Computed values

Task: estimate the r2SCAN meta-GGA result for Na3NbO4 in P2/c.
Answer: density 3.90 g/cm³, energy above competing phases 8 meV/atom and cohesive energy 5.06 eV/atom
Experiment gives Na3NbO4 (cubic) a density of 3.83 g/cm³.

Task: estimate the r2SCAN meta-GGA result for the (001) surface of K2ZnH4 in Pnma.
Answer: ionization potential 4.44 eV

Task: estimate the r2SCAN meta-GGA result for the (112) surface of TlSe2 in I4/mcm.
Answer: work function 4.54 eV

Q: What does HSE06 hybrid DFT give for monoclinic Tl2Ge2O7 in C2/m, no. 12?
A: The theoretical least direct gap is 2.30 eV and the theoretical band gap with spin-orbit coupling is 1.94 eV.

Task: estimate the r2SCAN meta-GGA result for WNi3 in I4/mmm.
Answer: shear modulus 108 GPa and Young's modulus 286 GPa

Q: What does r2SCAN meta-GGA give for KRhSb in P4/nmm (remark: the magnetic order is undecided)?
A: The largest atomic moment is 0.02 μB, the magnetisation is 0.02 T and the size of the spin polarisation at Fermi level is 25 %.

Q: What does r2SCAN+rVV10 give for Si4C4F in P-3m1?
A: The net magnetic moment is 0.00 μB per atom.

Q: What does r2SCAN meta-GGA give for CsB3C2N2 in P-6?
A: The net magnetic moment is 0.00 μB per atom.

Q: What does r2SCAN meta-GGA give for trigonal AlIr3Ti2 (0001) in P-3m1, no. 164?
A: The surface energy is 1.67 J/m².

Task: estimate the r2SCAN meta-GGA result for hexagonal PtMo3Ta4C6 in P-6m2, no. 187.
Answer: formation energy -0.40 eV per atom

Task: estimate the r2SCAN meta-GGA result for AgNbO3 in P21/c.
Answer: net magnetic moment 0.00 μB per atom

Task: estimate the r2SCAN meta-GGA result for tetragonal Ru3MnTi2Si2 (113) in P-4m2, no. 115.
Answer: surface energy 2.39 J/m²